DFT results

At the PET-OMAD-S (machine-learned potential) level, ordered MgS0.25Se0.75 [Amm2, orthorhombic] ((001)-plane biaxial strain: +2.4%) shows a volume of 25 Å³/atom.
At the DFT-PBEsol level, RhSbTe [Pmn21, orthorhombic] shows a volume of 23 Å³/atom.
At the HSEsol level, Sr3MnBi2O9 [P-3m1] shows a volume of 14 Å³/atom.
According to PET-OMAD-S (machine-learned potential), ordered LiTaSe1.5S0.5 [P3m1, trigonal] has an elastic constant C44 of 41.11 GPa, a Poisson's ratio (Hill average) of 0.236, a longitudinal speed of sound in a polycrystal of 4.158 km/s, a transverse speed of sound in a polycrystal of 2.443 km/s and an elastic Debye temperature of 313.9 K.
At the DFT-PBEsol level, LiInGa4Se8 [P-42m, tetragonal] shows a volume of 25 Å³/atom.
According to N12-SX, KBaHgSb [P4/nmm, tetragonal] (remark: doubtful: it includes the strain energy of another functional's geometry) has an energy relative to the F-43m order of 3.762 meV/atom.
At the r2SCAN+D3(BJ)+SOC level, C2Br3N [P21/c, monoclinic] (P = 1.5 GPa) shows a volume of 23 Å³/atom.
According to r2SCAN+rVV10, Nb2WVSe8 [Cmmm, orthorhombic] has a magnetic moment of 0.1 μB/atom.